1. trigonal B5 Rh5 Ti2 (P3m1, No. 156): r²SCAN net magnetization 0.00 μB/atom
2. 1T-niobium diselenide: rev-vdW-DF2 formation energy -0.85 eV per atom
3. monoclinic La2 O6 Sc1 Y1 (P2_1/c, No. 14): HSE06 calculated energy gap 5.83 eV
4. In2Si2O5 (Iba2), no spin: r²SCAN calculated direct gap Eg^dir 1.60 eV
5. monoclinic Ge15 Li1 Ni16 (Pm, No. 6): r²SCAN net magnetization 0.00 μB/atom
6. LiSrAlN2 (P21/c): an estimate of Ce³⁺'s light (r2SCAN+U ΔSCF and a learned potential's force constants, scaled to measurement) estimated Ce³⁺ 5d–4f photoluminescence (PL) energy 1.74 eV
7. SrPbSi5N8 (Pmn21): HSE06 volume per atom 12.2 Å^3/atom
8. cubic K1 O3 Te1 (Fm-3m, No. 225): r2SCAN+rVV10 net magnetization 0.00 μB/atom
9. rhombohedral I10 Te1 W6 (R32, No. 155): r2SCAN+rVV10 calculated density 7.01 g/cm³, formation energy ΔEcp relative to the most competing phases 17 meV atom⁻¹, cohesive energy 4.12 eV per atom
10. orthorhombic GeSe (germanium monoselenide) (Pca2_1, No. 29): r2SCAN+D4 shear modulus μ 11 GPa, elastic modulus (E) 28 GPa
11. W2OsN (P-6m2): r²SCAN net magnetization 0.00 μB/atom
12. monoclinic Hf2 O10 Pb3 (P2_1/c, No. 14): r²SCAN net magnetization 0.00 μB/atom
13. rhombohedral As3 Cd1 In3 Te1 (R3m, No. 160): r2SCAN+rVV10 net magnetization 0.00 μB/atom
14. tetragonal Ag1 K1 Na1 S4 Sb1 (I-4, No. 82): HSE06 calculated direct gap Eg^dir 2.57 eV, calculated E_gap with SO coupling 2.18 eV
15. tetragonal Al1 Cu1 S4 Zn2 (I-42m, No. 121), (101) slab, slab: large: the study of adsorption in HSE06 (starting from r2SCAN's structures) HSE06 adsorption energy of CO -0.64 eV
16. triclinic Gd15 O24 Pb1 (P1, No. 1): r²SCAN (remark: the magnetic order is undecided) largest site-resolved magnetic moment 6.86 μB